Computed values

a collision-limit estimate on ωB97M-V//PBE0-D3(BJ) predicts that the gas-phase reaction WF5(OH) → WF4(OH) + F (remark: not checked against measurements) has a log10 of an upper bound on the high-pressure rate constant in s⁻¹ at 200 °C of -32.5, a log10 of an upper bound on the high-pressure rate constant in s⁻¹ at 300 °C of -23.9 and a log10 of an upper bound on the high-pressure rate constant in s⁻¹ at 400 °C of -17.8.

B2GP-PLYP-D3(BJ)//ωB97X-D3(BJ) predicts that the gas-phase dissociation ScCp2 → ScCp + Cp (remark: not checked against measurements) has a D_0 of 4.65 eV.

r2SCAN predicts that an O atom (bonded to 2 In and 1 Ga at 1.83 to 2.18 Å) in amorphous indium-gallium oxide (2:1 In:Ga) (defect-free quenched configuration #1) (remark: such values missed their lab check; a learned potential made the glass) has a ¹⁷O quadrupolar coupling constant C_Q of 5.80 MHz and an electric field gradient asymmetry parameter of 0.15.

transition-state theory on ωB97M-V//r²SCAN+rVV10 gives tetrakis(dimethylamido)molybdenum adsorbed on a full inhibitor layer of (dimethylamino)trimethylsilane (bound by SiMe3(NMe2) + H* → SiC3H9* + C2H7N; 2.8 per nm²) on amorphous SiO2 with 4.1 OH per nm² (1.45 nm² cell) (remark: not checked against measurements; one patch of a glass that a learned potential made; the slab has a lower form; with estimated vibrations) a log10 of the rate coefficient for molecular desorption in s⁻¹ at 150 °C of 12.5.

transition-state theory on rev-vdW-DF2//r²SCAN+rVV10 predicts that butylphosphonic acid adsorbed on a-MoO3 with 4.1 OH/nm² (Mo native oxide model) (1.46 nm² surface unit cell) (remark: not checked against measurements; one patch of a glass that a learned potential made) has an activation energy of non-dissociative desorption at 250 °C (Arrhenius) of 1.59 eV, a log10 of the rate coefficient for molecular desorption in s⁻¹ at 150 °C of 1.1, a log10 of the rate coefficient for molecular desorption in s⁻¹ at 250 °C of 4.8, a log10 of the rate coefficient for molecular desorption in s⁻¹ at 350 °C of 7.2 and a log10 of the rate coefficient for molecular desorption in s⁻¹ at 450 °C of 9.0.

PBE0-D3(BJ)//ωB97X-D3(BJ) predicts that gaseous GaMe2(NC4H8) (name: dimethyl(pyrrolidino)gallium) (remark: not checked against measurements) has an adiabatic ionisation potential (AIP) of 7.00 eV.

HSE06 predicts that a Si dangling bond (backed by three Si, a centre of the Pb family) near the interface of Si(110)/SiO2 interface (0.7 Å into the Si from interface 2, total charge 0, reaction: Si• + HF → Si-F + H) (remark: one path at one site in one model; the released atom ends up bonded, not free; an end point may not be fully relaxed; the path dips below its start; not checked against measurements) has a relative energy of the initial state (zero: separated neutral dangling bond and HF gas molecule) of 0.45 eV.

transition-state theory on HSE06//r²SCAN+rVV10 with r²SCAN+rVV10's prefactor gives Cu/H/Ge(100)-(2×1) (single Cu adatom, one H per dimer atom) (remark: the same calculation in r2SCAN+rVV10 missed its lab check on barriers; the adatom is metastable, as it's lower once it enters or rearranges the surface; the prefactor is assumed, and may be tenfold off; only a scale, as the barrier is under 3 kT) a rate constant k_hop(25 °C) per path, easiest direction of 1e+11 s⁻¹, a rate constant k_hop(100 °C) per path, easiest direction of 1.8e+11 s⁻¹, a rate constant k_hop(250 °C) per path, easiest direction of 3.5e+11 s⁻¹ and a rate constant k_hop(400 °C) per path, easiest direction of 5e+11 s⁻¹.

r2SCAN predicts that an In atom (with a share of the trapped electrons; neighbours O at 2.11, 2.13, 2.27 and 2.56 Å; nearest metal In at 2.94 Å; 3.6 Å from the defect) at interstitial H (charge -1; as a hydroxyl; nearest metals Zn at 2.2 Å, Ga at 2.2 Å, Ga at 2.6 Å, Zn at 2.8 Å and In at 3.1 Å) in InGaZnO4 in the amorphous state (remark: a learned potential made the glass; metals trap two of the electrons, and in HSE06 such forms are almost never as stable as charge +1; includes a lasting rearrangement of the glass) has a defect-induced increase in the s-electron population of the atom's sphere of 0.13.

r²SCAN-D4/SMD//B3LYP-D4 with no outer waters gives the substitution of C2H7NO for H2O in aqueous [Sn(H2O)5]²⁺ to form [Sn(C2H8NO)(OH)(H2O)3]²⁺ (ligand, in any protonation state: ethanolamine) (remark: the same calculation in ωB97M-V/SMD missed its lab check; the method's mean absolute error on like measurements is 8.8 log units) a log10 of the stability constant at 25 °C of 8.5.

r²SCAN+rVV10//rev-vdW-DF2 predicts that the reaction CH2CH* + O* → C2H2* + OH* on Mo(110) (remark: the same calculation in rev-vdW-DF2 missed its lab check; a lower path, on which other bonds change too, may exist) has an activation energy E_a (reference: reactants adsorbed separately) of 1.39 eV.

PBEsol with a finer k-mesh on r²SCAN+rVV10 geometries gives a tetragonal KNbO3(001) film (space group P4mm) between two short-circuited RuO2-terminated SrRuO3(001) electrodes (17-cation-layer film, KO termination, SrRuO3 (cubic perovskite) strained to the film lattice, abrupt monodomain model) (remark: the same calculation in r2SCAN+rVV10 missed its lab check; sensitive to spin; a band edge may be pinned at the Fermi level; includes any change in the interface's bonding) an n-type SBH difference between polarization states (away from minus toward the electrode) of 0.80 eV.

ωB97M-V//ωB97X-D3(BJ) gives gaseous GeMe(SiH3) (name: methyl(silyl)germanium) a ground-state multiplicity of 1.

rev-vdW-DF2 with HSE06 band edges predicts that Sb on Cd's site in wurtzite CdS (P63mc) (with the pure elements as reservoirs) (remark: not checked against measurements) has a defect formation energy with E_F halfway between the VBM and CBM of 1.55 eV and a thermodynamically stable charge state at E_F = E_VBM + E_g/2 of 1 e.

r²SCAN+rVV10 gives tetragonal (P42/nmc) Hf0.5Zr0.5O2 with S on 3.12% of the anion sites (fully relaxed Hf16Zr16O62S2 supercell, one special quasi-random structure) (remark: not checked against measurements; the tetragonal cell is distorted, and is tetragonal only on average) a short lattice constant of the pseudocubic cell of 5.107 Å, a median of the three pseudocubic lattice parameters of 5.126 Å and a long-axis lattice parameter of the pseudocubic cell of 5.250 Å.

r²SCAN-D4//PBE0-D3(BJ) gives the gas-phase reaction AlMe2(NEt2) → AlMe2 + NEt2 (remark: not checked against measurements) a bond dissociation energy at 298 K (as an enthalpy) of 361.8 kJ/mol.

r²SCAN on HSE06 geometries gives a Ga_As center in zincblende gallium arsenide (charge +1, spin 3/2, about Td symmetry, nucleus: Ga with 4 Ga at 2.56 to 2.59 Å, part of the defect and with the most spin) (remark: the ground state is unsure) a Voronoi spin population of the atom of 0.718 electrons.

PBEsol ΔSCF on r²SCAN+rVV10 geometries gives a surface N atom (bonded to 2 H and Si, and to Al of the adsorbate; 0.9 Å below the adsorbate-free surface's top heavy atom) beside intact adsorbed AlMe3 on amorphous Si3N4 (NH2: 4.3 nm⁻², NH: 4.3 nm⁻²) (surface coverage 0.86 nm⁻²) (remark: its lab check passed, but had no case like this; one small patch, and a learned potential made the glass; the surface is metastable, as it has a lower form) a N 1s BE (vs. E_vac of the adsorbate-free surface, one-point calibration to experiment) of 403.22 eV and a binding energy offset of the nitrogen 1s photoemission peak from the substrate's own peak of 2.06 eV.

PBEsol on HSE06 geometries gives a Hf_i center in c-silicon (charge +2, spin 1, about C3v symmetry, nucleus: Si with 4 Si at 2.34 to 2.45 Å and 1 Hf at 2.85 Å, 2.85 Å from the atom with the most spin, mean of 3 alike) (remark: the ground state is unsure) a Voronoi spin population of the atom of 0.099 electrons.

r²SCAN+rVV10//rev-vdW-DF2 gives the reaction Al(dmap)* → Al* + dmap* on Ni(111) (dmap: 1-dimethylamino-2-propoxide) (remark: the same calculation in rev-vdW-DF2 missed its lab check; DFT didn't follow the whole path) an activation energy (E_a) relative to the adsorbed reactant state of 1.53 eV.

LDA predicts that P21/c HfO2 with 6.25% of the cations replaced by Ce (-2% biaxial strain relative to the polar phase's (001) plane, lowest-energy orientation for this phase, one Hf30Ce2O64 SQS cell) (remark: not checked against measurements) has a calculated band gap E_g (counting any defect levels) of 2.40 eV.

ωB97X-D3(BJ) predicts that the saddle point for the gas-phase MoOF4 + BH3 → MoH(BH2O)F4 addition (singlet channel, step 1 out of 2) has an imaginary-mode wavenumber (magnitude) of 175 cm⁻¹, a Mo–B bond length (additional bond between the reactants) of 2.83 Å, an order of the additional molybdenum-boron bond between the two reacting species from Mayer analysis of 0.14 and a q_Hirshfeld (first reactant fragment) of 0.16 e.

HSE06 predicts that Ru on Al's site in zinc-blende AlAs (F-43m) (charge +1) has a nearest-neighbor Ru–As distance (4 As atoms) of 2.38 Å and a stretching force constant between ruthenium and each of its 4 nearest arsenic atoms of 8.9 eV/Å².

harmonic transition-state theory on rev-vdW-DF2 gives the decomposition AlH2Br* → AlHBr* + H* over Al-terminated γ-TiAl(110) (remark: this method missed its lab check on barriers; a bond is so stretched that an adsorbate may be little more than its pieces) a 200 °C forward rate constant, log10(k/s⁻¹) of 11.6, a 300 °C forward rate constant, log10(k/s⁻¹) of 11.8 and a 400 °C forward rate constant, log10(k/s⁻¹) of 11.9.

CCSD(T)//ωB97X-D3(BJ) predicts that the gas-phase dissociative electron attachment e⁻ + TeH(SMe) → Te(SMe) + H⁻ (remark: not checked against measurements) has a 0 K thermochemical threshold energy of 1.83 eV.

r²SCAN+rVV10 predicts that a stack of α-In2Se3-type In2S3 (fourfold side down), α-In2Se3-type In2S3 (fourfold side up) and α-In2Se3-type In2S3 (fourfold side up) (bottom to top) in AbBcA BaCcB CbAaC stacking (stacking listed bottom to top, anions in uppercase) (remark: not checked against measurements) has a fixed lattice constant (a = a_monolayer) of 3.868 Å and a magnitude of the electrostatic potential step across a lone α-In2Se3-type In2S3 layer on this lattice of 1.64 V.

B2GP-PLYP-D3(BJ)//ωB97X-D3(BJ) predicts that cleavage of the WCl3–S bond in gas-phase WSCl3 (remark: not checked against measurements) has a D_0 of 5.26 eV.

PBEsol gives the Ge_Si–Vac_Si pair in 4H-silicon carbide (most stable configuration on the diffusion path) (remark: a rival form or path lies close; the pair may not be bound; not checked against measurements) a relaxation volume of the defect with charge -2, electron chemical potential at the VBM of 5.9 Å³ and a relaxation volume ΔV_rel of the -2 charge state, Fermi energy at the conduction band edge of 5.5 Å³.

B2GP-PLYP-D3(BJ)//ωB97X-D3(BJ) gives the dissociative attachment process e + RuOI → I + RuO⁻ in the gas phase (remark: not checked against measurements; a ground state's spin is unsure; spin-contaminated) a 0 K thermochemical threshold energy of 1.40 eV.

rev-vdW-DF2 gives a layer of Br adatoms on ScSi(010) with Sc/Si termination (c < a < b setting) (1.16 nm² surface supercell) (remark: the program warned about an electronic state) an eΦ at an adsorbate coverage of 7.7 per nm² of 5.69 eV, a Bader net charge per adsorbed species (mean) at 7.7/nm² of -0.60 e, an eΦ at an adsorbate coverage of 8.6 per nm² of 5.71 eV and a Bader net charge per adsorbed species (mean) at 8.6/nm² of -0.58 e.

r2SCAN predicts that F_O in orthorhombic Hf0.5Zr0.5O2 between TiN(111) electrodes with 5.6 extra O per nm² (1.3 angstrom from the electrode's outer atomic plane at interface no. 2, bonding partners 3 Ti and 1 Zr, 6.3×10¹³ per square centimetre) (remark: one site in one model; the oxide holds a little charge at the Fermi level; only its sign was checked against measurements) has a shift of the metal/oxide barrier for electrons (positive toward higher effective work function) of -0.06 eV.

r²SCAN-D4//ωB97X-D3(BJ) predicts that the electron-induced dipolar dissociation of gaseous CrO2(OH) into O⁻ and CrO(OH)⁺ (remark: not checked against measurements; the double hybrid and the other functionals disagree) has a 0 K thermochemical threshold energy of 12.50 eV.